When Mo2 Nb2 W1 in R-3m is calculated with PET-OMAD-S (machine-learned potential), the softest optical mode frequency at q = 0 (negative if unstable) is 166.0 1/cm. When octalithium stannate (Li₈SnO₆) in P6₃cm is calculated with LDA, the softest optical mode frequency at q = 0 (negative if unstable) is 96.36 1/cm. When C14 Ge1 Sn1 in P-4m2 (under biaxial strain of +1% in the (001) plane, other dimensions fixed) is calculated with PBE, the softest optical mode frequency at q = 0 (negative if unstable) is 218.4 1/cm and the mean clamped-ion dielectric constant is 7.174. We ran PBEsol on Ba1 Li1 P1 in P-6m2 (keeping the LiBaAs lattice) and found that its softest optical mode frequency at q = 0 (negative if unstable) is 83.12 1/cm. We ran GFN1-xTB (tight binding) on a sheet of S1 Se1 W1 (+3% in-plane biaxial strain) and found that its softest optical mode frequency at q = 0 (negative if unstable) is 204.8 1/cm. We ran PET-OMat-S+D3(BJ) (machine-learned potential) on Rb4CdAsP in R3m and found that its softest optical mode frequency at q = 0 (negative if unstable) is 30.76 1/cm. When C7 Sn1 in P-43m is calculated with PET-OMAD-S+D3(BJ) (machine-learned potential), the softest optical mode frequency at q = 0 (negative if unstable) is 312.3 1/cm. We ran PET-OMAD-S (machine-learned potential) on Pb3 S2 Se1 in I4/mmm and found that its softest optical mode frequency at q = 0 (negative if unstable) is 25.29 1/cm. When Fe2 In1 Rh3 in P-3m1 is calculated with PET-OMat-S (machine-learned potential), the softest optical mode frequency at q = 0 (negative if unstable) is 115.4 1/cm. We ran MACE-MPA-0 (machine-learned potential) on Co3 Fe1 Mn1 Ni3 in P4mm and found that its softest optical mode frequency at q = 0 (negative if unstable) is 134.7 1/cm. When Al1 In1 Sb2 in P-4m2 is calculated with PBEsol, the softest optical mode frequency at q = 0 (negative if unstable) is 47.12 1/cm. We ran GFN1-xTB (tight binding) on As3 Ga4 P1 in Amm2 (-3% (001) biaxial strain) and found that its softest optical mode frequency at q = 0 (negative if unstable) is 43.05 1/cm. We ran Stillinger-Weber (force field) on Hg4 Se1 Te3 in P3m1 and found that its softest optical mode frequency at q = 0 (negative if unstable) is 26.50 1/cm. We ran SevenNet-l3i5 (machine-learned potential) on Co1 Ni2 Pt1 Si4 in Pm and found that its softest optical mode frequency at q = 0 (negative if unstable) is 95.02 1/cm. We ran GFN1-xTB (tight binding) on CaF2-type nickel disilicide (-1% [001] uniaxial strain) and found that its softest optical mode frequency at q = 0 (negative if unstable) is 172.2 1/cm. When LiI in I4/mmm is calculated with rev-vdW-DF2, the softest optical mode frequency at q = 0 (negative if unstable) is 44.17 1/cm.